Simulation summary

| Formula | Symmetry | System | Functional | Result |
|---|---|---|---|---|
| Ga6P3As2Sb | No. 156 | neutral gallium-site vacancy (V_Ga) (next to 1 As and 3 P), 36-atom cell, from the pure elements | PBE | formation enthalpy 3.22 eV |
| Na2CdSnSe4 | No. 12 | - | PBEsol | wavenumber of the lowest-lying optical phonon at the Brillouin zone centre (negative if imaginary) 60.66 1/cm |